Computed values

DFT-r2SCAN gives Ag₂ScCa₂ in P4/mbm a CIELAB lightness L* of 85, an a* value of -1, a CIELAB b* of -2 and a chroma in the CIE L*a*b* colour space of 2.
DFT-r2SCAN predicts that Sn₃ZnMg₃ in Cmmm has a CIELAB lightness L* of 86, an a* value of 4, a CIELAB b* of -1 and a chroma in the CIE L*a*b* colour space of 4.
DFT-r2SCAN gives TiHfSi in P6̄2m a CIELAB lightness L* of 76, an a* value of 3, a CIELAB b* of 11 and a chroma in the CIE L*a*b* colour space of 11.
DFT-r2SCAN gives Pd₈AsP₂ in C2/m a CIELAB lightness L* of 78, an a* value of 1, a CIELAB b* of 9 and a chroma in the CIE L*a*b* colour space of 9.
DFT-r2SCAN predicts that ZnAuAgMn in F4̄3m has a CIELAB lightness L* of 87, an a* value of 2, a CIELAB b* of 32 and a chroma in the CIE L*a*b* colour space of 33.
DFT-r2SCAN gives Zn₄Pd₂Sr₃ in C2/m a CIELAB lightness L* of 83, an a* value of -3, a CIELAB b* of 6 and a chroma in the CIE L*a*b* colour space of 6.
DFT-r2SCAN gives ZnPdZr in P6₃/mmc a CIELAB lightness L* of 81, an a* value of -1, a CIELAB b* of 0.00 and a chroma in the CIE L*a*b* colour space of 1.
DFT-r2SCAN gives Ti2Pd9Ge in P4/mmm a CIELAB lightness L* of 84, an a* value of -1, a CIELAB b* of 2 and a chroma in the CIE L*a*b* colour space of 2.
DFT-r2SCAN gives RhMg₂Ba in Cmcm a CIELAB lightness L* of 80, an a* value of 1, a CIELAB b* of 1 and a chroma in the CIE L*a*b* colour space of 2.
DFT-r2SCAN predicts that Zn₂Ag₃Mg₃ in Immm has a CIELAB lightness L* of 90, an a* value of -2, a CIELAB b* of 0.00 and a chroma in the CIE L*a*b* colour space of 2.
DFT-r2SCAN predicts that Ti₃Hf₂Si₄ in P2₁/c has a CIELAB lightness L* of 75, an a* value of -1, a CIELAB b* of 3 and a chroma in the CIE L*a*b* colour space of 3.
DFT-r2SCAN predicts that Pd₃Zr in P6₃/mmc has a CIELAB lightness L* of 81, an a* value of -8, a CIELAB b* of 1 and a chroma in the CIE L*a*b* colour space of 8.
DFT-r2SCAN predicts that HfTi2Al5 in I4/mmm has a CIELAB lightness L* of 80, an a* value of 2, a CIELAB b* of 3 and a chroma in the CIE L*a*b* colour space of 4.
DFT-r2SCAN gives MgZrAuIn in Pmmm a CIELAB lightness L* of 72, an a* value of 3, a CIELAB b* of 5 and a chroma in the CIE L*a*b* colour space of 6.
DFT-r2SCAN gives V₄C₃ in Cmmm a CIELAB lightness L* of 79, an a* value of -1, a CIELAB b* of 6 and a chroma in the CIE L*a*b* colour space of 6.
DFT-r2SCAN predicts that ReTb₂B₆ in Pbam has a CIELAB lightness L* of 71, an a* value of -1, a CIELAB b* of 0.00 and a chroma in the CIE L*a*b* colour space of 1.
DFT-r2SCAN gives Ga₂Ru₃Zr₂ in C2/m a CIELAB lightness L* of 76, an a* value of 1, a CIELAB b* of -1 and a chroma in the CIE L*a*b* colour space of 2.
DFT-r2SCAN gives PtCu2Au in Pmmm a CIELAB lightness L* of 83, an a* value of 0.00, a CIELAB b* of 5 and a chroma in the CIE L*a*b* colour space of 5.
DFT-r2SCAN predicts that CaLa2Mg9 in R-3m has a CIELAB lightness L* of 86, an a* value of 4, a CIELAB b* of 1 and a chroma in the CIE L*a*b* colour space of 4.
DFT-r2SCAN gives Au₉Zr in C2/m a CIELAB lightness L* of 81, an a* value of 1, a CIELAB b* of 1 and a chroma in the CIE L*a*b* colour space of 2.
DFT-r2SCAN gives Au₃PdY₂Ge₄ in P4̄m2 a CIELAB lightness L* of 79, an a* value of 0.00, a CIELAB b* of 4 and a chroma in the CIE L*a*b* colour space of 4.
DFT-r2SCAN gives Sn₃PdLa₂ in Cm a CIELAB lightness L* of 78, an a* value of 2, a CIELAB b* of 3 and a chroma in the CIE L*a*b* colour space of 3.
DFT-r2SCAN gives AgPt₂Zr in P4/mmm a CIELAB lightness L* of 78, an a* value of -6, a CIELAB b* of 3 and a chroma in the CIE L*a*b* colour space of 7.
DFT-r2SCAN predicts that Ag₃CuSc₂ in P4mm has a CIELAB lightness L* of 78, an a* value of -11, a CIELAB b* of 10 and a chroma in the CIE L*a*b* colour space of 15.